1. ordered Hf$_{0.5}$Ti$_{1.5}$Mn (P4/mmm): PET-OMat-S (machine-learned potential) compression modulus 124 GPa
2. MnFe2PdNi2 (P4/mmm): GGA-PBEsol compression modulus 183 GPa
3. Zn$_{2}$TlCsSb$_{2}$ (P-3m1): PET-OMat-S (machine-learned potential) compression modulus 22 GPa
4. PdBaGe (P2$_{1}$3): PET-OMat-S (machine-learned potential) compression modulus 55 GPa
5. TiCoNiCu (P4mm): PET-OMat-S (machine-learned potential) compression modulus 167 GPa
6. Cd2Hg3Se2TeS2 (Pm): Stillinger-Weber (force field) compression modulus 54 GPa
7. zincblende barium sulfide: r²SCAN compression modulus 29 GPa [expt.: BaS (Fm-3m): bulk modulus = 55.6 GPa]
8. Ga$_{5}$Mn$_{2}$Ti (I4/mmm): GGA-PBEsol compression modulus 129 GPa
9. CuCs$_{3}$FrBr$_{3}$ (Amm2): PET-MAD-S 1.6 (machine-learned potential) compression modulus 9 GPa
10. Cu6InO8 (Fm-3m): SevenNet-l3i5 (machine-learned potential) compression modulus 140 GPa
11. YScAl2O6 (Pmn21): GGA-PBEsol compression modulus 211 GPa
12. ordered MoS$_{1.4}$Se$_{0.2}$Te$_{0.4}$ (Cm): rVV10 compression modulus 51 GPa
13. Ni6Co2Cu3Al (Immm): MACE-MPA-0 (machine-learned potential) compression modulus 173 GPa
14. ordered Cd$_{0.25}$Zn$_{0.75}$O (I-42m): GGA-PBEsol compression modulus 134 GPa
15. SnAg$_{2}$CaS$_{4}$ (I-42m): MACE-MPA-0+D3(BJ) (machine-learned potential) (remark: doubtful: it relaxed to a cell whose proportions differ from the given one's by over 8%) compression modulus 41 GPa
16. Al$_{2}$Fe$_{3}$MnB$_{4}$ (Cm): SevenNet-l3i5 (machine-learned potential) compression modulus 205 GPa